Simulation summary

Calculations on Ni2In-type AlZr$_2$ with r²SCAN yield a shear elastic modulus of 59 GPa and an E of 149 GPa. With r²SCAN, we obtain for Sn$_2$AgRh$_5$ [P4/mmm, no. 123] a shear elastic modulus of 69 GPa and an E of 186 GPa.